Relaxed structures from a DFT study of a vacancy of Ga in GaSb (F-43m)

They can include metastable forms and reference structures, such as a clean host or a free molecule. Learned potentials proposed many of the starting structures, and made any amorphous part.

A periodic cell (Ga107Sb108, charge -2, net moment 1 μB), relaxed in HSE06:
215
Lattice="0.0002 0 -18.3959 18.3976 0 -0.0002 0 -18.3979 0" pbc="T T T"
Ga 3.1 -15.328 -18.39
Ga 12.194 -12.343 -18.39
Ga 3.088 -3.044 -18.389
Ga 9.205 -3.028 -18.391
Ga 6.227 -18.293 -18.314
Sb 7.869 -16.632 -17.023
Sb 10.587 -13.957 -17.01
Sb 1.541 -16.86 -16.867
Sb 13.768 -16.874 -16.879
Sb 4.641 -13.801 -16.864
Sb 16.859 -13.803 -16.871
Sb 7.649 -10.767 -16.885
Sb 13.764 -10.767 -16.88
Sb 1.54 -10.737 -16.865
Sb 4.604 -7.67 -16.866
Sb 10.723 -7.671 -16.872
Sb 16.854 -7.673 -16.868
Sb 1.539 -4.593 -16.866
Sb 7.67 -4.586 -16.869
Sb 13.788 -4.589 -16.867
Sb 4.631 -1.497 -16.87
Sb 10.725 -1.477 -16.871
Sb 16.859 -1.529 -16.866
Ga 9.104 -18.321 -15.406
Ga 6.186 -15.424 -15.393
Ga 12.203 -15.306 -15.394
Ga 9.204 -12.344 -15.402
Ga 12.241 -3.036 -15.355
Ga 15.315 -18.384 -15.346
Ga 0.002 -15.333 -15.335
Ga 3.087 -12.285 -15.349
Ga 15.316 -12.274 -15.341
Ga -0.002 -9.206 -15.338
Ga 6.145 -9.218 -15.346
Ga 12.251 -9.218 -15.344
Ga 3.07 -6.136 -15.336
Ga 9.197 -6.129 -15.338
Ga 15.318 -6.134 -15.341
Ga 6.133 -3.054 -15.331
Ga 18.393 -3.066 -15.336
Ga 3.072 -0.002 -15.329
Sb 4.603 -16.862 -13.804
Sb 10.717 -16.874 -13.829
Sb 16.859 -16.865 -13.804
Sb 1.538 -13.798 -13.803
Sb 7.645 -13.815 -13.822
Sb 13.773 -13.809 -13.823
Sb 10.715 -10.768 -13.833
Sb 4.602 -10.737 -13.803
Sb 16.857 -10.738 -13.805
Sb 1.531 -7.668 -13.801
Sb 7.664 -7.669 -13.806
Sb 13.787 -7.675 -13.808
Sb 4.6 -4.598 -13.801
Sb 10.729 -4.588 -13.808
Sb 16.857 -4.602 -13.803
Sb 1.529 -1.534 -13.8
Sb 7.671 -1.516 -13.813
Sb 13.79 -1.527 -13.806
Ga 12.249 -18.384 -12.281
Ga 18.395 -18.395 -12.267
Ga 3.072 -15.337 -12.269
Ga 9.199 -15.332 -12.293
Ga 15.316 -15.33 -12.28
Ga 6.141 -12.277 -12.276
Ga 12.254 -12.274 -12.28
Ga 18.396 -12.271 -12.272
Ga 3.069 -9.205 -12.271
Ga 9.195 -9.22 -12.284
Ga 15.324 -9.204 -12.272
Ga 6.135 -6.133 -12.268
Ga 12.255 -6.133 -12.277
Ga 18.394 -6.134 -12.27
Ga 3.067 -3.065 -12.265
Ga 9.191 -3.054 -12.276
Ga 15.321 -3.062 -12.274
Ga 6.131 -0.002 -12.272
Sb 1.534 -16.864 -10.73
Sb 7.667 -16.861 -10.74
Sb 13.791 -16.864 -10.737
Sb 4.601 -13.799 -10.732
Sb 10.725 -13.803 -10.737
Sb 16.858 -13.801 -10.738
Sb 1.531 -10.735 -10.735
Sb 7.664 -10.736 -10.733
Sb 13.79 -10.738 -10.739
Sb 4.6 -7.666 -10.733
Sb 10.727 -7.673 -10.742
Sb 16.86 -7.668 -10.736
Sb 1.532 -4.6 -10.733
Sb 7.667 -4.595 -10.733
Sb 13.792 -4.602 -10.739
Sb 4.601 -1.531 -10.728
Sb 10.729 -1.528 -10.737
Sb 16.86 -1.533 -10.735
Ga 3.073 -18.393 -9.192
Ga 9.2 -18.39 -9.198
Ga 15.328 -18.395 -9.201
Ga 0.001 -15.331 -9.197
Ga 6.141 -15.331 -9.196
Ga 12.26 -15.333 -9.197
Ga 3.068 -12.268 -9.198
Ga 9.197 -12.272 -9.194
Ga 15.324 -12.271 -9.201
Ga 6.134 -9.199 -9.196
Ga 12.256 -9.206 -9.2
Ga 18.396 -9.202 -9.2
Ga 3.068 -6.132 -9.197
Ga 9.194 -6.134 -9.197
Ga 15.326 -6.134 -9.202
Ga 0 -3.063 -9.199
Ga 6.137 -3.061 -9.192
Ga 12.259 -3.065 -9.203
Sb 4.609 -16.862 -7.655
Sb 10.728 -16.86 -7.657
Sb 16.865 -16.864 -7.665
Sb 1.539 -13.802 -7.659
Sb 7.67 -13.802 -7.654
Sb 13.792 -13.798 -7.661
Sb 4.601 -10.734 -7.664
Sb 10.73 -10.737 -7.659
Sb 16.861 -10.735 -7.667
Sb 1.533 -7.666 -7.665
Sb 7.668 -7.667 -7.657
Sb 13.794 -7.668 -7.668
Sb 4.603 -4.596 -7.66
Sb 10.729 -4.593 -7.66
Sb 16.863 -4.6 -7.667
Sb 1.536 -1.531 -7.662
Sb 7.669 -1.522 -7.655
Sb 13.795 -1.534 -7.669
Ga 0.006 -18.393 -6.126
Ga 6.156 -18.374 -6.104
Ga 3.086 -15.323 -6.113
Ga 9.205 -15.329 -6.098
Ga 15.326 -15.337 -6.126
Ga 0 -12.268 -6.131
Ga 6.133 -12.266 -6.12
Ga 12.246 -12.285 -6.111
Ga 3.07 -9.199 -6.128
Ga 9.192 -9.214 -6.117
Ga 15.325 -9.205 -6.129
Ga 0.001 -6.132 -6.13
Ga 6.139 -6.126 -6.121
Ga 12.26 -6.136 -6.129
Ga 3.076 -3.058 -6.123
Ga 15.33 -3.065 -6.131
Ga 9.207 -3.043 -6.11
Ga 12.266 -0.001 -6.126
Sb 1.544 -16.862 -4.59
Sb 13.792 -16.862 -4.596
Sb 7.676 -16.847 -4.55
Sb 4.627 -13.807 -4.571
Sb 10.731 -13.801 -4.557
Sb 16.864 -13.799 -4.598
Sb 7.675 -10.754 -4.58
Sb 1.534 -10.734 -4.598
Sb 13.792 -10.737 -4.597
Sb 4.605 -7.664 -4.593
Sb 10.729 -7.67 -4.594
Sb 16.863 -7.666 -4.599
Sb 1.538 -4.596 -4.596
Sb 7.67 -4.585 -4.586
Sb 13.794 -4.598 -4.599
Sb 4.61 -1.521 -4.589
Sb 10.725 -1.496 -4.567
Sb 16.868 -1.532 -4.598
Ga 0.003 -15.331 -3.058
Ga 3.078 -12.265 -3.066
Ga 15.32 -12.277 -3.058
Ga 0.002 -9.199 -3.064
Ga 6.134 -9.215 -3.065
Ga 12.249 -9.218 -3.054
Ga 3.077 -6.126 -3.06
Ga 9.2 -6.132 -3.056
Ga 15.328 -6.133 -3.064
Ga 0.007 -3.061 -3.062
Ga 12.264 -3.054 -3.066
Ga 15.323 -0.002 -3.069
Ga 3.095 -18.374 -3.043
Ga 9.28 -18.292 -2.97
Ga 12.203 -15.424 -3.012
Ga 6.225 -15.239 -2.973
Ga 9.103 -12.358 -2.992
Ga 6.158 -3.03 -3.041
Sb 13.774 -13.814 -1.554
Sb 16.856 -16.861 -1.532
Sb 4.648 -16.847 -1.523
Sb 1.544 -13.802 -1.529
Sb 4.617 -10.753 -1.524
Sb 10.711 -10.767 -1.549
Sb 16.863 -10.736 -1.535
Sb 1.541 -7.667 -1.531
Sb 7.669 -7.676 -1.53
Sb 13.789 -7.67 -1.535
Sb 4.613 -4.585 -1.529
Sb 10.727 -4.586 -1.53
Sb 16.862 -4.595 -1.532
Sb 1.543 -1.522 -1.531
Sb 7.683 -1.473 -1.516
Sb 13.783 -1.517 -1.529
Sb 10.572 -16.631 -1.328
Sb 7.89 -14.001 -1.308
Ga 12.191 -18.321 -0.096
Ga 6.206 -12.357 -0.096
Ga 0 -18.39 0.001
Ga 15.303 -15.332 -0.001
Ga 0.004 -12.272 -0.002
Ga 3.081 -9.213 -0.007
Ga 9.199 -9.232 0
Ga 15.312 -9.219 -0.004
Ga 0.001 -6.134 -0.005
Ga 6.143 -6.132 0.001
Ga 12.258 -6.13 -0.003
Ga 15.32 -3.054 -0.009
